1. adsorbate-free monoclinic WO3(001), reaction MoO2Cl2 → MoO2Cl* + Cl* (dissociative adsorption), in-plane supercell area 1.08 nm²: r2SCAN+rVV10 zero-point vibrational energy (ZPVE) correction to the barrier height, measured from the adsorbed state 0.00 eV, change in the transition-state energy on including ZPE, versus separated reactants 0.04 eV, ZPE correction to the adsorption energy of the unreacted adsorbed state 0.03 eV, zero-point energy correction to the reaction energy from the separated reactants to the product 0.04 eV
2. Ti-doped polar orthorhombic Hf0.5Zr0.5O2 (Pca2₁) with Ti on 6.25% of cation sites, biaxially strained (+1%) (111) film, one Hf15Zr15Ti2O64 special quasi-random supercell, monodomain state, direction 1 the long axis and direction 3 the polar axis, with P measured from fluorite: r2SCAN (remark: not checked against measurements) stiffness tensor element c11 258 GPa, stiffness tensor element c22 374 GPa, stiffness tensor element c33 374 GPa, stiffness tensor element c23 112 GPa, stiffness tensor element c13 60 GPa, stiffness tensor element c12 89 GPa
3. hydroxylated α-Al2O3 (0001) facet with bridge-bonded OH at a surface concentration of 15.3/nm², surface O atom (bonded to H and Al, and to B of the adsorbate; donating an H bond to O; 0.6 Å above the adsorbate-free surface's top heavy atom) beside intact adsorbed BBr3, coverage 0.73 × 10¹⁴ cm⁻²: r2SCAN+rVV10 (remark: a bond of the surface opens) O-H bond distance 1.01 Å, O-Al bond distance 2.07 Å, bond length between surface O and adsorbate B 1.45 Å, H···O hydrogen-bond length (as donor) 1.69 Å
4. the gas-phase reaction SiH3I → SiH3 + I: r2SCAN-D4//PBE0-D3(BJ) bond-breaking enthalpy at 298 K 293.3 kJ/mol
5. Ta((CH3)3CN)(CH3NCH2)(N(CH3)2)2 adsorbed on Si-terminated TaSi2(10-12): RPBE//rev-vdW-DF2 (remark: the same calculation in rev-vdW-DF2 missed its lab check) reaction energy to form it from solid tantalum and gaseous CH4, NH3 and H2 10.36 eV
6. gaseous ReO3H, name: hydridotrioxorhenium: ωB97M-V without VV10//ωB97X-D3(BJ) permanent electric dipole moment 1.55 D
7. Si–C bond cleavage by aqueous OH⁻ in the low-k organosilicate cluster model Si(CH3)2(OH)-CH3, 3 extra explicit H2O, [etchant] = 1 M, direct route, no adduct: B3LYP-D4/C-PCM (remark: this method missed its lab check; B3LYP-D4 and ωB97M-V disagree, so the saddle may be misplaced) Gibbs energy change at 25 °C on going from the structure at the foot of the ωB97M-V barrier to the one at its top 181.6 kJ/mol
8. rhombohedral aluminium trifluoride, B-on-Al substitution (BAl): r2SCAN number of singly occupied orbitals in the +1 charge state 1, number of singly occupied orbitals in the 0 charge state 0.0, number of singly occupied orbitals in the -1 charge state 1, on-site magnetic moment of B in the -1 charge state, integrated over the PAW sphere 0.52 μ_B
9. wurtzite AlN (P63mc), P on N's site next to a vacancy of N, in the lowest form on its migration path: DD-r2SCAN (remark: a rival form or path lies close; not checked against measurements) relaxation volume at charge +1, Fermi level at the top of the valence band 13.7 Å³, relaxation volume in charge state +1 with the Fermi level at the conduction band minimum 20.7 Å³
10. a-GaZnO (Ga:Zn = 1:5), Zn atom (bonded to 4 O; to 5 O without the defect; 2.76 Å from the defect) at an O vacancy holding one H (charge +1; as H on metal; the missing O was bonded to 4 Zn; nearest metals Zn at 1.7 Å, Zn at 2.1 Å, Zn at 2.8 Å, Zn at 3.2 Å and Zn at 3.6 Å): r2SCAN (remark: not checked against measurements; a learned potential made the glass; includes a lasting rearrangement of the glass; without the cell's charged background, about 0.2 eV higher per unit of positive charge; with the core hole its sign may differ) initial-state Zn 1s core-level binding energy shift relative to the Zn average in the defect-free film 0.05 eV, Zn 1s binding energy shift without final-state effects, relative to the same atom in the absence of the defect 0.24 eV
11. Ga12PdLu4 (Im-3m), r2SCAN-relaxed structure: r2SCAN + Boltzmann transport with a constant mean free path (remark: this method missed its lab check; the bands' parts of the mean Hall coefficient nearly cancel, so unequal scattering could change even its sign) ordinary Hall coefficient R0 in the weak-field limit at 295 K (negative for electron-like carriers) 3.61 ×10⁻¹⁰ m³/C
12. the gas-phase dissociative electron attachment e⁻ + Me2SO2 → CH3SO2 + CH3⁻, parent molecule: dimethyl sulfone: PBE0-D3(BJ)//ωB97X-D3(BJ) (remark: not checked against measurements) thermodynamic energy threshold E_thr at 0 K 2.99 eV
13. silicon dangling bond with two Si neighbors and one O neighbor, near the interface between Si(001) and Al2O3, 0.6 Å into the Si from interface 1, the upper (001) face of Si against Al2O3, total charge +1, reaction: Si-H + H on an anion → bare Si + H2: HSE06 + transition-state theory with a kT/h prefactor (remark: one path at one site in one model; this method missed its lab check) log10 kf (kf in s⁻¹, ZPE-corrected) at 125 °C -0.8, log10 kf (kf in s⁻¹, ZPE-corrected) at 400 °C 5.0
14. InCl2(OH2)⁺ → InCl2⁺ + H2O (gas phase): ωB97M-V//ωB97X-D3(BJ) (remark: not checked against measurements) D(0 K) 1.49 eV
15. elemental silicon (Si), complex of Al at a substitutional site and N at a substitutional site (AlSi–NSi), charge -1, spin 1/2, about Cs symmetry, nucleus: Al with 1 N at 1.95 Å and 3 Si at 2.45 to 2.50 Å, part of the defect, 3.67 Å from the atom with the most spin: DD-PBE0 on HSE06 geometries (remark: the isotropic part lacks core polarization) ²⁷Al Fermi contact coupling A_iso -4.76 MHz, ²⁷Al dipolar hyperfine coupling b (A∥ = a_iso + 2b) 0.70 MHz
16. removal of one hydrogen atom from an isolated HNiPr2 molecule to leave (CH3)2CHNHC(CH3)2, parent molecule: diisopropylamine: ωB97M-V//ωB97X-D3(BJ) (remark: not checked against measurements) energy required to break the bond at T = 0 K 3.77 eV
17. marcasite-type copper diselenide, r²SCAN meta-GGA geometry, axes labelled b, a, c from longest to shortest: HSE06 + Boltzmann transport with a constant mean free path (remark: the same calculation in r2SCAN missed its lab check) apparent carrier concentration from the magnitude of the mean Hall coefficient at 295 K 2.88 ×10²² cm⁻³, Hall mobility μH at 295 K per nanometer of mean free path 1.60 cm² V⁻¹ s⁻¹
18. beta-trisilicon tetranitride, La-on-Si substitution (LaSi), charge state -1, off-site La (interstitial–vacancy-like), free-carrier scattering neglected, directionally averaged: r2SCAN + T-matrix and Boltzmann transport (remark: this method missed its lab check on dopants that give free carriers; the defect's scattering is probably a little low; rough, as it's largely extrapolated to long waves; this method makes the pure crystal's conductivity far too high) kL (300 K, defect conc. 1e21 cm⁻³) 16.7 W/mK
19. In at the Σ5 (310)[001] symmetric tilt grain boundary in fcc Cu, one solute atom per 0.81 nm²: RPBE (remark: only its sign in r2SCAN was checked against measurements) Rice-Wang change in work of separation per solute atom, solute at its most stable site on either fracture surface (negative if embrittling) -0.21 eV
20. one sulfur atom incorporated in delta-phase Ni2Si at the nickel lattice site 0.7 Å below the (100) surface terminated by nickel, b < a < c setting, S relaxes off-site: rev-vdW-DF2 (remark: this method missed its lab check on pure metals; the clean slab may be magnetic; run without spin, though it may be magnetic; metastable, as the impurity lies lower away from the site) S-for-Ni replacement energy (reservoirs: gaseous H2S minus H2, ferromagnetic bulk Ni) -0.16 eV
21. gaseous Mg(OAc)⁻, singlet, anion of: (acetato)magnesium: ωB97X-D3(BJ) net atomic charge of magnesium in the Hirshfeld scheme -0.40 e, Hirshfeld charge on the acetato ligand -0.60 e
22. gas-phase dissociative ionization e⁻ + MePO3H2 → CH3P(O)OH⁺ + OH + 2 e⁻, parent molecule: methylphosphonic acid: ωB97M-V//ωB97X-D3(BJ) (remark: not checked against measurements) thermodynamic energy threshold E_thr at 0 K 12.58 eV
23. amorphous Ta2O5 surface bearing 4.7 OH groups per nm², reaction O-H* + TiCl4 → O-TiCl3* + HCl (first ligand exchange), in-plane supercell area 1.27 nm²: ωB97M-V//r2SCAN+rVV10 (remark: r2SCAN+rVV10 missed its lab check on barriers; a lower path may exist; one patch of a glass that a learned potential made) barrier height referenced to the adsorbed state 0.67 eV, TS energy vs. separated reactants -0.52 eV, Ea,rev (from adsorbed products) 0.62 eV, overall barrier height, largest energy difference between any state and a later, higher one, counting desorption 0.67 eV
24. HF* on Si-terminated NiSi2(111): r2SCAN+rVV10//rev-vdW-DF2 (remark: the same calculation in rev-vdW-DF2 missed its lab check) adsorption energy (negative values indicate binding) -0.20 eV